transition-state theory on r²SCAN+rVV10 run on bare amorphous HfO2 substrate, reaction [C6H5N]H* + Ru(EtCp)2 → [C6H5N]Ru(EtCp)* + EtCpH (Ru(EtCp)2 = bis(ethylcyclopentadienyl)ruthenium) at a full inhibitor layer of aniline (bound by aniline → C6H6N* + H*; 1.7 per nm²), 1.19 nm² supercell, gas pressure 10 Pa (remark: not checked against measurements; one patch of a glass that a learned potential made; with estimated vibrations) finished: log10 of the rate constant of the reverse reaction in s⁻¹ at 250 °C = 4.7, Arrhenius activation energy for desorption of the gaseous product at 250 °C = 0.64 eV, log10 of the desorption rate constant of the gaseous product in s⁻¹ at 250 °C = 11.5, decadic logarithm of the reaction probability per incident molecule at 250 °C = -26.9